Crystal; Space group; Case; measured; Theory; Result
spinel Cu₂GeO₄; -; double counting: following, kelvin: 600; -; PBEsol+DMFT at 600 K, paramagnetic; "largest long-lived local moment along one axis in paramagnetic DMFT 0.9 μ_B; largest unscreened (instantaneous) local moment along one axis within DMFT 0.94 μ_B"
triclinic BiB₂O₃F₃; P1; -; -; r2SCAN; cell volume per atom 12.3 Å³ per atom
CsCaBi; Pnma; -; -; r2SCAN+rVV10; magnetic moment per atom 0.00 μB/atom
ScBeAl; Cmcm; -; -; PBE; "mass per unit volume 2.87 g cm⁻³; energy above the lowest-energy combination of other phases 79 meV/atom; cohesive energy 4.04 eV/atom; density of states at the Fermi level 0.74 per eV per atom"
rhombohedral Mn₃(AsO₄)₂; R3̄m; -; -; r2SCAN+U; "largest local moment 4.24 μ_B; magnetisation μ0M 0.00 T; magnetic energy difference ΔE = E_other − EFM (lowest-energy other order) -25 meV per magnetic atom"
YHfTaO6; P-1; -; -; r2SCAN; E_form -3.56 eV/atom
cubic VIr₂Be; Fm3̄m; -; -; r2SCAN; "largest local moment 0.93 μ_B; magnetisation μ0M 0.23 T; absolute spin polarisation at the Fermi level 99 %; magnetic energy difference ΔE = E_other − EFM (lowest-energy other order) 11 meV per magnetic atom"
NbSiCl8; P-1; -; -; r2SCAN+rVV10; "mass per unit volume 2.55 g cm⁻³; energy above the lowest-energy combination of other phases 12 meV/atom; cohesive energy 3.76 eV/atom"
rhombohedral CoNbCl₆; R3̄; -; -; r2SCAN+U; mass per unit volume 3.33 g cm⁻³
monoclinic Lu₄IrAu₃; Pm; nonmagnetic calculation; -; r2SCAN; bulk modulus B 106 GPa
tetragonal Ag₂ZnO₂; P4₁2₁2; -; -; r2SCAN; magnetic moment per atom 0.00 μB/atom
Al2SiO2N2; Pm; -; Al2SiO2N2 (phase not stated): density 3.1 g/cm³; r2SCAN; mass per unit volume 3.09 g cm⁻³
triclinic Mn₇O₁₂; P1̄; -; -; r2SCAN+U; "mass per unit volume 4.62 g cm⁻³; energy above the lowest-energy combination of other phases 27 meV/atom"
CdMn2O3; Cc; start: HSE06; -; DFT (HSE06); energy gap Eg of the HSE06 starting point for one-shot GW 1.20 eV
monoclinic NaCaSiO₃(OH); P2₁; -; -; r2SCAN+rVV10; theoretical minimum direct band gap 5.22 eV
rhombohedral Hf₃Sn₂S₈; R3̄m; -; -; PBE; E_form -1.22 eV/atom
hexagonal LiBaBi; P6₃/mmc; -; -; HSE06; E_form -1.00 eV/atom
monoclinic LuCuTe₂; P2/m; -; -; r2SCAN+rVV10; cell volume per atom 26.6 Å³ per atom
monoclinic LiMgVF₇; C2; element: Li; -; r2SCAN+U; energy above the convex hull with all lithium removed 89 meV/atom
orthorhombic NaCuMn₂O₆; Cmcm; -; -; r2SCAN+rVV10; bulk modulus B 76 GPa
hexagonal Hf₃W₂Si₃; P6₃/mcm; -; -; PBE; "mass per unit volume 12.25 g cm⁻³; energy above the lowest-energy combination of other phases 63 meV/atom; cohesive energy 6.81 eV/atom; density of states at the Fermi level 0.37 per eV per atom"
orthorhombic ReCoBe; Imma; -; -; r2SCAN; "largest local moment 0.96 μ_B; magnetisation μ0M 0.33 T; absolute spin polarisation at the Fermi level 54 %; magnetic energy difference ΔE = E_other − EFM (lowest-energy other order) 6 meV per magnetic atom"
rhombohedral K₄FeO₃; R3; -; -; r2SCAN+rVV10; E_form -1.36 eV/atom
cubic ReCl₄; Pm3̄m; -; -; r2SCAN; "largest local moment 1.29 μ_B; magnetisation μ0M 0.00 T; absolute spin polarisation at the Fermi level 0.0 %; magnetic energy difference ΔE = E_other − EFM (lowest-energy other order) -133.8 meV per magnetic atom"